{"formula": "Mg2Rh", "sg": "No. 63", "case": "neutral interstitial O atom, supercell of 36 atoms, under magnesium-rich conditions", "xc": "PBEsol", "energy of formation [eV]": -2.67}
{"formula": "Tl3OAt", "sg": "P63/mmc", "case": "neutral At vacancy, 30-atom cell, from the pure elements", "xc": "r²SCAN+D3(BJ)-ATM", "remark": "doubtful: it includes the strain energy of another functional's geometry", "energy of formation [eV]": 2.88}
{"formula": "In3N2P", "sg": "No. 1", "case": "neutral In self-interstitial, 24-site supercell, all Δμ = 0 relative to the elemental phases", "xc": "rev-vdW-DF2", "remark": "doubtful: it includes the strain energy of another functional's geometry", "energy of formation [eV]": 3.52}
{"formula": "BaZn3Ga", "sg": "No. 107", "case": "neutral missing Ga atom, 25-site supercell, all Δμ = 0 relative to the elemental phases", "xc": "PET-MAD-S 1.6 (machine-learned potential)", "energy of formation [eV]": 1.32}
{"formula": "YCo2P2", "sg": "No. 164", "case": "neutral missing Co atom, 30-site supercell, all Δμ = 0 relative to the elemental phases", "xc": "AM05", "remark": "doubtful: it includes the strain energy of another functional's geometry", "energy of formation [eV]": 1.94}
{"formula": "Nb5W3", "sg": "No. 123", "case": "neutral missing W atom (site 1 of 2), supercell of 32 atoms, under niobium-rich conditions", "xc": "r²SCAN+SOC", "remark": "doubtful: it includes the strain energy of another functional's geometry", "energy of formation [eV]": 2.66}
{"formula": "Hf4Nb2Al3C3", "sg": "No. 15", "case": "neutral C-on-Al antisite defect (site 1 of 2), 24-site supercell, all Δμ = 0 relative to the elemental phases", "xc": "AM05", "remark": "doubtful: it includes the strain energy of another functional's geometry", "energy of formation [eV]": 3.56}
{"formula": "K2TeBr4I2", "sg": "No. 87", "case": "neutral missing K atom, 36-site supercell, all Δμ = 0 relative to the elemental phases", "xc": "SevenNet-l3i5 (machine-learned potential)", "energy of formation [eV]": 3.37}
{"formula": "TaVRh6", "sg": "No. 123", "case": "neutral vanadium-on-Ta antisite defect, 32-site supercell, all Δμ = 0 relative to the elemental phases", "xc": "PBEsol", "energy of formation [eV]": 0.90}
{"formula": "Mn6Co5Pt", "sg": "No. 71", "case": "neutral missing Co atom (site 1 of 3), 24-site supercell, all Δμ = 0 relative to the elemental phases", "xc": "r2SCAN", "energy of formation [eV]": 2.20}
{"formula": "V3W5", "sg": "No. 123", "case": "neutral vanadium-on-W antisite defect (next to 5 V and 9 W), supercell of 32 atoms, under vanadium-rich conditions", "xc": "PBEsol", "energy of formation [eV]": -0.05}
{"formula": "Ta3WSe8", "case": "neutral missing Se atom (site 3 of 4) in a sheet, 36-site supercell, all Δμ = 0 relative to the elemental phases", "xc": "r2SCAN", "energy of formation [eV]": 2.87}
{"formula": "SrPb2Te3", "sg": "No. 164", "case": "neutral missing Te atom (next to 6 Pb), 24-site supercell, all Δμ = 0 relative to the elemental phases", "xc": "r²SCAN+rVV10", "energy of formation [eV]": 2.72}
{"formula": "Cd4SSe3", "sg": "No. 6", "case": "neutral S self-interstitial, 32-site supercell, all Δμ = 0 relative to the elemental phases", "xc": "PBEsol", "energy of formation [eV]": 1.32}
{"formula": "Sc3Ir2Ga3", "sg": "No. 157", "case": "neutral Ir self-interstitial, 24-site supercell, all Δμ = 0 relative to the elemental phases", "xc": "PBEsol", "energy of formation [eV]": -1.66}
{"formula": "Mg3Ru", "sg": "No. 139", "case": "neutral missing Ru atom, supercell of 32 atoms, under ruthenium-rich conditions", "xc": "PET-OMAD-S (machine-learned potential)", "energy of formation [eV]": 0.43}
{"formula": "Mg2Pt5Au", "sg": "No. 55", "case": "neutral missing Au atom, 32-site supercell, all Δμ = 0 relative to the elemental phases", "xc": "PBEsol", "energy of formation [eV]": 1.60}
{"formula": "LiBrF4", "sg": "I-4", "case": "neutral Br interstitial, 48-atom cell, from the pure elements", "xc": "SevenNet-l3i5 (machine-learned potential)", "energy of formation [eV]": 1.14}
{"formula": "GaAl2PSb2", "sg": "No. 1", "case": "neutral missing Al atom (site 4 of 4), 24-site supercell, all Δμ = 0 relative to the elemental phases", "xc": "WC", "remark": "doubtful: it includes the strain energy of another functional's geometry", "energy of formation [eV]": 2.70}
{"formula": "MgZn5S3Se3", "sg": "Cm", "case": "neutral S vacancy (next to 4 Zn), 36-atom cell, from the pure elements", "xc": "LDA", "remark": "doubtful: it includes the strain energy of another functional's geometry", "energy of formation [eV]": 4.31}
{"formula": "Ga3Al3P4As2", "sg": "No. 8", "case": "neutral missing Ga atom (site 3 of 3), 36-site supercell, all Δμ = 0 relative to the elemental phases", "xc": "SevenNet-0 (machine-learned potential)", "energy of formation [eV]": 2.46}
{"formula": "Ge3SiC", "sg": "No. 12", "case": "neutral C-on-Si antisite defect, 30-site supercell, all Δμ = 0 relative to the elemental phases", "xc": "AM05", "remark": "doubtful: it includes the strain energy of another functional's geometry", "energy of formation [eV]": 0.88}
{"formula": "Ti4AgIn3", "sg": "No. 139", "case": "neutral In-on-Ti antisite defect, 32-site supercell, all Δμ = 0 relative to the elemental phases", "xc": "PET-OMat-S (machine-learned potential)", "energy of formation [eV]": 0.53}
{"formula": "Sc4AgZn2Al", "sg": "No. 166", "case": "neutral missing Zn atom, 32-site supercell, all Δμ = 0 relative to the elemental phases", "xc": "HSE06", "remark": "doubtful: it includes the strain energy of another functional's geometry", "energy of formation [eV]": 1.65}